Compound; Space group; Theory; Remark; Result
Hg2ZnTe3; Cc; r2SCAN+rVV10; -; DOS at E_F with SOC 0.006 per eV per atom
CdZn3O4; P3m1; r2SCAN; -; "P_sp 85.6 μC cm⁻²; upper-bound estimate of the polarization reversal barrier E_b 82.9 meV/atom; polar well depth ΔE per atom (upper bound) 82.9 meV/atom; upper limit on the intrinsic ferroelectric switching field E_sw 34.5 MV/cm; excess energy of the non-polar reference phase over the polar crystal 82.9 meV/atom"
Sr6N2Te3; I4/mmm; HSE06 + spin-orbit coupling; -; electrical conductivity per relaxation time σ/τ of the undoped material at 900 K 0.00048 ×10¹⁸ per Ω m s
pyrite-type CdO2; -; r2SCAN; -; "vibrational Helmholtz energy A_vib at 50 K 58 meV/atom; vibrational Helmholtz energy A_vib at 100 K 55 meV/atom; vibrational Helmholtz energy A_vib at 200 K 43 meV/atom; vibrational Helmholtz energy A_vib at 298 K 22 meV/atom; vibrational Helmholtz energy A_vib at 600 K -80 meV/atom; vibrational Helmholtz energy A_vib at 1000 K -270 meV/atom"
ZnGa2SiAs4; I-42m; r2SCAN; signs depend on the cell's orientation; "Pockels tensor component r63 (electronic part) 3.12 pm/V; Pockels tensor component r41 (electronic part) 3.08 pm/V"
AsSeI; P21/c; r2SCAN + spin-orbit coupling; -; electrical conductivity per relaxation time σ/τ of the undoped material at 900 K 0.00071 ×10¹⁸ per Ω m s
AlVAsO6; P42nm; r2SCAN+U; -; "root-mean-square displacement of Al along one axis at 0 K 0.042 angstrom; root-mean-square displacement of V along one axis at 0 K 0.035 angstrom; root-mean-square displacement of As along one axis at 0 K 0.031 angstrom; root-mean-square displacement of O along one axis at 0 K 0.049 angstrom"
CaFeOSe; Cmc21; r2SCAN and HSE06; -; frequency of the highest polar LO mode 626 cm⁻¹